LDA gives Pd3Se (I-4) (remark: doubtful: it includes the strain energy of another functional's geometry) an E_form of -0.07 eV per atom.
HSE06 gives Co8Mn3AlGa4 (Pm-3m) a theoretical band gap Eg of 0.00 eV.
PBEsol gives a neutral La vacancy defect (5-fold site) in La8As3P3N (R-3m) (30-atom simulation cell, with respect to the elemental phases) a formation energy of 3.44 eV.
r2SCAN-L gives Pb incorporated on the Sb sublattice (5-fold site) in Sr2MgIr4Sb3 (P-4m2) (sublattice concentration 1/12) an electronic density of states near the Fermi level (within about 0.4 eV) of 0.511 states/eV per atom.